DFT results

We ran r2SCAN+rVV10 on the reaction [C3H7O]* + Hf(NMe2)4 → NMe2* + [C3H7O]Hf(NMe2)3 (Hf(NMe2)4 = tetrakis(dimethylamido)hafnium) at a full inhibitor layer of isopropanol (bound by iPrOH → C3H7O* + ½ H2; 3.8 per nm²) on clean (0001) surface of ruthenium (1.57 nm² cell) and found that its q_Bader of the reacting Ru atom at the transition state is 0.02 e, its q_Bader of the reacting O atom at the transition state is -1.23 e, its q_Bader of the reacting Hf atom at the transition state is 2.51 e and its q_Bader of the reacting N atom at the transition state is -1.18 e.
We ran ωB97M-V/C-PCM//B3LYP-D4 on the aqueous cleavage of the Si-H bond of Si-H at a corner of a ten-atom cage cut from silicon and capped with H, as on a (111) face (a cluster model of silicon) by water (3 further explicit waters, in pure water, associative path) (remark: this method missed its lab check) and found that its relative Gibbs energy of the pre-reactive complex (25 °C, separated reactants as zero) is 26.6 kJ/mol, its Gibbs free energy of the intermediate (adduct) relative to the separated reactants at 25 °C is 130.6 kJ/mol, its ΔG‡ of TS2 measured from the separated reactants at 25 °C (Si–H scission and 2 H transfers) is 157.9 kJ/mol and its Gibbs free energy change from the separated reactants to the product complex at 25 °C is -20.9 kJ/mol.
When CHNH2 adsorbed on the Si-terminated NiSi2(111) surface is calculated with rev-vdW-DF2, the smallest bond length between C of the adsorbate and Si of the surface is 1.85 Å, the C–H bond length in the adsorbate is 1.10 Å, the C–N bond length in the adsorbate is 1.33 Å and the r_max(N–H), adsorbate-internal bonds is 1.03 Å.
When the etch step (*Si)2(*SiF)GeF + HF(g) → (*Si)(*SiF)GeF2 + *SiH (HF breaking the Ge-Si back bond) on Si0.5Ge0.5(100)-(2×1) with its dimer atoms each bearing one F (at a site where one Ge atom starts bonded to F at 1.74, Si at 2.40, Si at 2.41, Si at 2.46 Å, 1.22 nm² cell) is calculated with transition-state theory on HSE06-D3(BJ)//r2SCAN+rVV10 (remark: r2SCAN+rVV10 missed its lab check on barriers; one random arrangement of the alloy), the common logarithm of the reaction frequency per free site in s⁻¹ at 25 °C, gas supplied at 1 Torr is -20.9, the common logarithm of the reaction frequency per free site in s⁻¹ at 250 °C, gas supplied at 1 Torr is -10.7, the common logarithm of the reaction frequency per free site in s⁻¹ at 600 °C, gas supplied at 1 Torr is -5.1, the common logarithm of the elementary-step rate constant in s⁻¹ at 25 °C, referenced to the adsorbed state is -18.1, the common logarithm of the elementary-step rate constant in s⁻¹ at 250 °C, referenced to the adsorbed state is -4.9 and the common logarithm of the elementary-step rate constant in s⁻¹ at 600 °C, referenced to the adsorbed state is 2.1.
When CHNH* dissociation to CNH* + H* on Ni-terminated δ-Ni2Si(100) (cell axes ordered b < a < c) is calculated with r2SCAN+rVV10//rev-vdW-DF2 (remark: the same calculation in rev-vdW-DF2 missed its lab check), the forward barrier E_a,fwd, referenced to the adsorbed reactant is 1.05 eV.
We ran HSE06 on interstitial O in amorphous InGaZnO4 (at a site where it rests at charge 0 as a peroxide ion, with O bonded to Ga at 1.86 Å, and O bonded to Zn at 2.01 Å, In at 2.15 Å, Fermi level at the conduction band minimum, against ½O2) (remark: a learned potential made the glass; not checked against measurements, and a related check on crystals missed; one site in one model) and found that its defect formation energy, q = 0 is 0.80 eV and its defect formation energy, q = -2 is -1.07 eV.
We ran optB88-vdW//r2SCAN+rVV10 on the reaction O-H* + MoF6 → O-MoF5* + HF at a full inhibitor layer of ethanol (bound by EtOH + OH* → C2H5O* + H2O; 5.4 per nm²), less one molecule per cell, on amorphous Al2O3 with 7.2 OH/nm² (1.11 nm² cell) (remark: not checked against measurements; one patch of a glass that a learned potential made; the slab has a lower form) and found that its apparent barrier (transition state vs. separated reactants) is 0.41 eV, its activation barrier relative to the adsorbed state is 1.38 eV, its shift of the transition-state energy by the inhibitor, inhibited less uninhibited surface, each at its best site is 1.34 eV, its energy of the adsorbed products relative to the separated reactants is -0.54 eV and its reaction energy between isolated reactants and isolated products is -0.47 eV.
When an F atom (in C2F3O2; bonded to C; one of 2 alike) of reacted CF3COOH (split into C2F3O2 (on Zr) and H (on O)) on (-111)-oriented monoclinic ZrO2 after surface hydroxylation (4.5 × 10¹⁴ OH/cm² in bridging sites) (coverage 0.75 per nm²) is calculated with r2SCAN on r2SCAN+rVV10 geometries (remark: other products may be lower), the ground-state q_Bader(F) is -0.66 e, the net Bader charge of the core-ionized fluorine atom, core-hole charge included is 0.08 e, the Bader electrons gained by the adsorbate upon core-hole creation (overestimates the charge transfer) is 0.11 and the range (max − min) of F 1s shifts over like atoms in the initial-state approximation is 0.07 eV.
When the reaction GeFI3(g) → GeFI2(g) + I(g) is calculated with r2SCAN-D4//ωB97X-D3(BJ) (remark: not checked against measurements), the bond strength (BDE, 0 K) is 2.32 eV.
When an adlayer of Me-amd on Ru/Si-terminated CsCl-type RuSi(110) (1.7 nm² cell, Me-amd: N,N'-dimethylacetamidinate) is calculated with rev-vdW-DF2 (remark: not checked against measurements), the adsorbate formation energy, averaged over all adsorbates at 0.6/nm², with respect to CH4(g), NH3(g) and H2(g) is 3.06 eV, the adsorbate formation energy, averaged over all adsorbates at 1.2/nm², with respect to CH4(g), NH3(g) and H2(g) is 3.09 eV, the adsorbate formation energy, averaged over all adsorbates at 1.8/nm², with respect to CH4(g), NH3(g) and H2(g) is 3.12 eV, the adsorbate formation energy, averaged over all adsorbates at 2.4/nm², with respect to CH4(g), NH3(g) and H2(g) is 3.18 eV, the adsorbate formation energy, averaged over all adsorbates at 2.9/nm², with respect to CH4(g), NH3(g) and H2(g) is 3.24 eV and the adsorbate formation energy, averaged over all adsorbates at 3.5/nm², with respect to CH4(g), NH3(g) and H2(g) is 3.37 eV.
When SnO2 (tetragonal, P42/mnm) with 1.04% H occupancy of the O site (5.7×10²⁰ cm⁻³) (periodic array of neutral dopants, at the undoped r2SCAN lattice, no spin-orbit coupling) is calculated with TASK on r2SCAN geometries (remark: not checked against measurements), the Fermi energy measured from the bottom of the conduction band for rigid filling of the undoped host bands with as many electrons is 0.827 eV and the density of states at E_F with the host bands unperturbed and E_F shifted to give the same electron concentration is 1.2e+21 per eV per cm³.
When the SiH2(OSiH3)–OSiH3 + H3PO4 reaction in water (Si–O cleavage, cluster model of hydrogen silsesquioxane) (3 further explicit waters, etchant at 1 mol/L, associative path) is calculated with ωB97M-V/C-PCM//B3LYP-D4 (remark: this method missed its lab check), the relative Gibbs energy of the pre-reactive complex (25 °C, separated reactants as zero) is 30.0 kJ/mol, the Gibbs energy of activation Δ‡G for TS1 measured from the isolated reactants (formation of the Si-O bond, 25 °C) is 76.7 kJ/mol, the Gibbs free energy at 25 °C of adduct intermediate Int1 referenced to the infinitely separated reactants is 71.7 kJ/mol, the Gibbs energy ΔG of transition state 2 (transfer of hydrogen) relative to the infinitely separated reactants at 25 °C is 77.7 kJ/mol, the relative Gibbs energy of the adduct INT2 (25 °C, separated reactants as zero) is 61.5 kJ/mol and the Gibbs free energy change from the separated reactants to the product complex at 25 °C is 46.1 kJ/mol.